First-principles data

| Formula | Space group | System | Method | Remark | Result |
|---|---|---|---|---|---|
| elementary step MoO(NH2)Cl* → MoOCl* + NH2* on the Mo/N termination of β-Mo2N(001) | - | - | rev-vdW-DF2 | this method puts whole depositions too far uphill | reaction energy with each species adsorbed separately 0.01 eV |
| ZrIrSn | P-62m | r2SCAN structure | PBEsol | - | average carrier speed at the Fermi level 6.02 ×10⁵ m/s |
| initially bare amorphous Al2O3 surface after substitution of 2 F for each of 9.9 O atoms per nm² | - | removal of one surface atom as AlF3(g), lateral cell area of 1.11 nm² | HSE06//r²SCAN+rVV10 | not checked against measurements; a rebuilt layer, which a real surface needn't reach; an upper bound; one patch of a glass that a learned potential made; the slab may be too thin | lowest removal energy found among the sites, with any ligands supplied by the surface 2.63 eV |
| clean Si(001)-2×1 with −1.5% in-plane biaxial strain | - | reaction Sn (adatom) + Si (top layer) → Sn (top layer) + Si (adatom) (an adatom's exchange into the top layer), 2.29 nm² slab cell | transition-state theory on rev-vdW-DF2//r²SCAN+rVV10 | not checked against measurements; a bare dimer is flat rather than buckled in some state; a spin crossing wasn't calculated; its electronic state is in doubt | base-10 logarithm of the rate constant (s⁻¹) at 400 °C, with an intermediate as the initial state 5.1; base-10 logarithm of the rate constant (s⁻¹) at 600 °C, with an intermediate as the initial state 6.9; base-10 logarithm of the rate constant (s⁻¹) at 800 °C, with an intermediate as the initial state 8.0; base-10 logarithm of the rate constant (s⁻¹) at 1000 °C, with an intermediate as the initial state 8.8 |
| bond-breaking step that turns adsorbed CH2CNHC into adsorbed CH2CNC plus hydrogen adatom on Co/Si-terminated CoSi(100) | - | - | r²SCAN+rVV10//rev-vdW-DF2 | the same calculation in rev-vdW-DF2 missed its lab check; the slab's lower magnetic state isn't used | transition-state energy relative to the adsorbed reactant 1.51 eV |
| bond-breaking step that turns adsorbed CH3CH(CH3)CH3 into adsorbed CH3CH(CH2)CH3 plus hydrogen adatom on Al/Co-terminated CoAl(110) | - | - | harmonic transition-state theory on rev-vdW-DF2 | this method missed its lab check on barriers | log10 of the forward rate constant in s⁻¹ at 200 °C 6.1; log10 of the forward rate constant in s⁻¹ at 300 °C 7.2; log10 of the forward rate constant in s⁻¹ at 400 °C 8.0; log10 k_b (s⁻¹ per site, unit coverages) at 300 °C 4.8; log10 of the probability of reaction per surface impingement from the gas at 300 °C -4.4 |
| reaction Ta((CH3)3CN)(N(CH3)2)3* → Ta((CH3)3CN)(CH3NCH2)(N(CH3)2)2* + H* on N-terminated ε-TaN(10-11) | - | - | RPBE//rev-vdW-DF2 | - | transition-state energy relative to the adsorbed reactant 0.37 eV; E_a,app (from the gas-phase reactant) -0.68 eV |
| CO* on W(110) | - | simulation cell of 1.14 nm² in the surface plane | rev-vdW-DF2 | a forced packing, past saturation; lies above a mixture of thinner and denser layers in rev-vdW-DF2 | work function of the adsorbate-covered surface at 15.8 per nm² 6.92 eV; average net Bader charge on each adsorbate at 15.8 nm^-2 -0.37 e |